According to evGW0@r2SCAN, Se₂I (C2/m) has a calculated VBM–CBM gap of 0.95 eV.